| compound | system | functional | remark | result |
|---|---|---|---|---|
| SiHMe3 adsorbed on dried amorphous SiO2, with strained, exposed Si and 1.4 free OH per nm² | coverage 0.69 per nm², intact | RPBE-D3//r2SCAN+rVV10 | the same calculation in r2SCAN+rVV10 missed its lab check; one small patch, and a learned potential made the glass; the surface is metastable, as it has a lower form; at best metastable, as a reacted form is lower in r2SCAN+rVV10 | ΔE_ads (negative means binding) -0.56 eV |
| CO2 adsorbed on Mo(321) | - | r2SCAN+rVV10//rev-vdW-DF2 | the same calculation in rev-vdW-DF2 missed its lab check | binding energy to the surface (negative if bound) -2.34 eV; formation energy relative to H2O(g), CH4(g) and H2(g) -0.02 eV |
| N2 adsorbed on bare monoclinic HfO2(-111) | coverage 0.76 per nm², intact | rev-vdW-DF2//r2SCAN+rVV10 | - | ΔE_ads (negative means binding) -0.32 eV |
| acetic acid adsorbed on bare β-Si3N4(0001) | coverage 0.67 per nm², intact | rev-vdW-DF2//r2SCAN+rVV10 | not checked against measurements; the surface is metastable, as it has a lower form; at best metastable, as a reacted form is lower in r2SCAN+rVV10 | ΔE_ads (negative means binding) -2.59 eV |